{"formula": "fluorinated (111) facet of bixbyite In2O3 carrying 3.4 F per square nanometre", "case": "top In atom (originally bonded to 3 O and 3 F) carrying 3 CH3COO (the surface has 3 F fewer), 1.78 nm² cell", "xc": "r2SCAN+rVV10", "remark": "a state may be metastable", "Bader charge of the In atom [e]": 1.97, "total Bader charge of the ligands [e]": -2.08, "outward displacement of the In atom [Å]": -0.08, "length of the In atom's shortest bond to the surface [Å]": 2.10, "number of the In atom's remaining bonds to the surface": 3}